Crystal, Symmetry, System, Method, Solution energy of Cu [eV], Solution energy of Cu at the solubility limit [eV], Change in crystal volume on incorporating a single copper impurity [Å^3], Change in heat of solution ΔH_sol on going from the elemental reference to saturation [eV]
Zr6Ge5, Ibam, dilute Cu solute, r2SCAN, 0.40, 0.56, -6.1, 0.16
TaW2, #164, dilute solid solution of copper, r2SCAN, 1.54, 1.54, -3.8, 0.00
Fe5Co4Si, #65, dilute solid solution of copper, r2SCAN, 0.69, 0.69, -0.4, 0.00
MnFe4Co6Si, C2/m, dilute Cu solute, r2SCAN, 0.55, 0.55, -1.4, 0.00
Ti9N7, #2, dilute solid solution of copper, r2SCAN, 2.73, 2.76, 0.4, 0.02